Computed values

| Formula | Case | Functional | Remark | Defect level (+2/+1) above EV of a-InGaZnO4 [eV] |
|---|---|---|---|---|
| substitutional N on an O site near the amorphous SiO2/amorphous InGaZnO4 interface | a-InGaZnO4 side of interface 1, d = 6.5 Å | HISS | one site in one model; a metastable level in HSE06; the glass itself may hold the carrier; includes a wider rearrangement of the stack; its depth differs with its charge; the same calculation in HSE06 missed its lab check | 3.09 |